Calculated properties

r²SCAN run on FeNiRh4In2 (P4/mmm) finished: electric field gradient V_zz at Rh = -1.18 ×10²¹ V/m², EFG asymmetry parameter η at the Rh site = 0.07
r²SCAN run on Ce2Sc2Si2O (I4/mmm) finished: electric field gradient V_zz at Sc = -2.67 ×10²¹ V/m², EFG asymmetry parameter η at the Sc site = 0.15, Sc NQCC (absolute value) = 14.2 MHz, maximum scandium nuclear quadrupole resonance (NQR) frequency = 3.04 MHz, electric field gradient V_zz at Si = -0.21 ×10²¹ V/m², EFG asymmetry parameter η at the Si site = 0.00